Computed values

monoclinic Mg₂GaSbN₄ in #7, start: r²SCAN by G0W0@r2SCAN => minimum direct gap from r²SCAN-based G₀W₀ 3.29 eV, r2SCAN-based G0W0 direct–fundamental gap difference 0.00 eV
Chevrel-phase CeMo6Se8 in R-3 by r2SCAN meta-GGA => formation energy per atom -0.87 eV/atom
orthorhombic La₄Y₂Cu₃P₃O₆ in #63 by r2SCAN meta-GGA => ρ_calc 6.02 g/cm^3, formation energy with respect to competing phases 14 meV per atom, cohesive energy 6.06 eV/atom
triclinic Y₁₅Ga₃TeS₁₁ in #1 by r2SCAN meta-GGA => atomic volume 22.7 Å³/atom
monoclinic MgAl₃SnN₅ in #4 by r2SCAN meta-GGA => bulk modulus B_0 177 GPa
trigonal W₂As₃TeSe₃ in #149, H interstitial defect by the study of a defect (r2SCAN+rVV10, against HSE06's band edges) => formation energy of the defect with the Fermi level at mid-gap, under growth conditions that favour it 1.25 eV
CdZn3Sn4N8 in P1 by r2SCAN+rVV10 => ρ_calc 6.69 g/cm^3, formation energy with respect to competing phases 30 meV per atom, cohesive energy 3.73 eV/atom
(2 0 1)-oriented monoclinic Zr₂Mo₂C₃ surface in #12 by r2SCAN meta-GGA => surface energy σ 2.30 J m⁻²
tetragonal SrCa₂SiO₅ in #140 by r2SCAN meta-GGA => ρ_calc 4.01 g/cm^3, formation energy with respect to competing phases 25 meV per atom, cohesive energy 6.03 eV/atom
rhombohedral LuAl(BO₃)₂ in #148 by HSE06 hybrid DFT => calculated bandgap 7.75 eV
hexagonal Zr₅ZnSn₃ in #193 by r2SCAN meta-GGA => ρ_calc 7.60 g/cm^3, formation energy with respect to competing phases -49 meV per atom, cohesive energy 5.06 eV/atom, Fermi-level density of states 0.67 per eV per atom
Cu3Ga4Se8 in P-4 by r2SCAN+rVV10 => bulk modulus B_0 59 GPa